initially bare amorphous Al2O3 surface at an adsorbed HF coverage of 2.7 nm⁻², 1.11 nm² cell
functional: r²SCAN+rVV10
remark: a rebuilt layer, which a real surface needn't reach; from a provisional projection; one patch of a glass that a learned potential made
average F–Al ICOHP of added F bonded to 1 Al: -7.64 eV
ICOBI_avg (F–Al) for added F with 1 F–Al bonds: 0.63